Simulation summary

compound	symmetry	case	functional	remark	result
Ti3NiS6	R-3	-	vdW-DF3-opt1	-	density of electronic states g(E) within roughly 0.2 eV on either side of the Fermi level 0.375 states/eV per atom
Pt2SnY	P6_3/mmc, #194	-3% axial strain in the [1-100] direction	DFT (LDA)	-	density of electronic states g(E) within roughly 0.2 eV on either side of the Fermi level 0.439 states/eV per atom
CoFe5Rh2	I4/mmm, #139	-1.5% (001) biaxial strain	rMS-RPBEl	-	density of electronic states g(E) within roughly 0.2 eV on either side of the Fermi level 0.483 states/eV per atom; near-E_F spin polarization -51.14 %; largest on-site spin moment 3.020 Bohr magnetons
Ga5PtRu4	P4/mmm, #123	-	WC	-	density of electronic states g(E) within roughly 0.2 eV on either side of the Fermi level 0.700 states/eV per atom
GaP2Zr6	P-62m, #189	+3% biaxial strain in (0001), no Poisson relaxation	r²SCAN+D3(BJ)-ATM+SOC	-	density of electronic states g(E) within roughly 0.2 eV on either side of the Fermi level 0.303 states/eV per atom; strain-induced change in total energy 33.73 meV atom⁻¹; average in-plane stress (σ_xx + σ_yy)/2 (tensile > 0) 8.816 GPa
PtSc3	Cmcm, #63	-	DFT-PBEsol	-	density of electronic states g(E) within roughly 0.2 eV on either side of the Fermi level 1.468 states/eV per atom
In2SSnTe2	P3m1, #156	-	DFT (LDA)	doubtful	density of electronic states g(E) within roughly 0.2 eV on either side of the Fermi level 0.457 states/eV per atom
AlNiRh	P3m1, #156	-	vdW-DF-cx	-	density of electronic states g(E) within roughly 0.2 eV on either side of the Fermi level 1.150 states/eV per atom; near-E_F spin polarization -7.92 %; largest on-site spin moment 0.325 Bohr magnetons
FePd8	I4/mmm	-	SOGGA	-	density of electronic states g(E) within roughly 0.2 eV on either side of the Fermi level 1.018 states/eV per atom; near-E_F spin polarization -20.65 %; largest on-site spin moment 3.288 Bohr magnetons
Mo5Fe3	Cmmm	-	DFT-r2SCAN	-	density of electronic states g(E) within roughly 0.2 eV on either side of the Fermi level 0.710 states/eV per atom; near-E_F spin polarization 19.18 %; largest on-site spin moment 2.449 Bohr magnetons
Al2S3Se3Zr2	Pm, #6	-	rev-vdW-DF2	-	density of electronic states g(E) within roughly 0.2 eV on either side of the Fermi level 0.390 states/eV per atom
Al2AsInN2	P3m1, #156	-	DFT-r2SCAN	-	density of electronic states g(E) within roughly 0.2 eV on either side of the Fermi level 0.095 states/eV per atom
Ru4Ti5W	P4/mmm, #123	4 GPa	WC	-	density of electronic states g(E) within roughly 0.2 eV on either side of the Fermi level 0.466 states/eV per atom
ZrRu5Si4	P4/mmm	+3.38% shear strain between [001] and [100]	DFT-PBEsol	-	density of electronic states g(E) within roughly 0.2 eV on either side of the Fermi level 0.396 states/eV per atom; strain-induced change in total energy 1.838 meV atom⁻¹; shear stress component 1.481 GPa
B3Zr2	Cmcm, #63	+2% [001] uniaxial strain, lateral dimensions fixed	HISS	-	density of electronic states g(E) within roughly 0.2 eV on either side of the Fermi level 0.204 states/eV per atom; strain-induced change in total energy 7.746 meV atom⁻¹; uniaxial stress (tension positive) 10.76 GPa
NbMoGa6	P4/mmm	-	DFT-HSE06	-	density of electronic states g(E) within roughly 0.2 eV on either side of the Fermi level 0.083 states/eV per atom; near-E_F spin polarization 27.00 %; Hill shear modulus 92.14 GPa; modulus of elasticity (Hill average) 227.0 GPa; c11 247.4 GPa; c12 122.4 GPa